First-principles data

B3As2Sb [P-4m2, No. 115] | vdW-DF3-opt1 | ΔHf 0.2 eV per atom